Computed values

* CuTe2 (copper ditelluride) (space group C2/m, monoclinic): r2SCAN+rVV10 formation energy ΔE_cp relative to the most competing phases 29 meV per atom, DOS(E_F) 0.45 per eV per atom
* Pb2SBr2 (space group P-3m1, trigonal): r2SCAN+rVV10 lowest optical phonon frequency at Γ 40 cm^-1, top of the phonon spectrum at Γ with the LO–TO correction applied 235 cm^-1, average polar-mode frequency ⟨ω⟩ 63 cm^-1
* RbAuTe2 (space group P4/mbm, tetragonal): r2SCAN+rVV10 calculated band gap 0.96 eV
* CsAl(CO3)2 (space group R-3, rhombohedral): hybrid DFT (HSE06) volume per atom 13.2 Å^3/atom